Formula & Space group & System & Method & Result \\
\hline
GdLaRu4Si4 & #65 & ε_biax = +1% in the (010) plane & PBEsol & longest Ru bond length in the first coordination shell 2.384 Å; strain along the (010) plane normal -0.835 % \\
RuNiSnSi & #31 & - & PBE & longest Ru bond length in the first coordination shell 2.403 Å \\
Nb2Ru4CuAl3 & Amm2 & -0.8% biaxial strain in the (010) plane & r2SCAN & longest Ru bond length in the first coordination shell 3.120 Å; strain along the (010) plane normal 0.713 % \\
TaTiRu2Co2 & #44 & - & r2SCAN & longest Ru bond length in the first coordination shell 2.920 Å \\
RuIr2NbO8 & #35 & - & PBE & longest Ru bond length in the first coordination shell 2.015 Å \\
marcasite-type RuP2 & - & - & PBEsol & longest Ru bond length in the first coordination shell 2.366 Å \\
NbRu3O8 & #65 & -4.5% uniaxial deformation along [100] & PBE & longest Ru bond length in the first coordination shell 2.061 Å; mean strain normal to the load axis 1.809 % \\
RuFe6 & #12 & +3% uniaxial deformation along [010] & PBEsol & longest Ru bond length in the first coordination shell 2.865 Å; mean strain normal to the load axis -0.781 % \\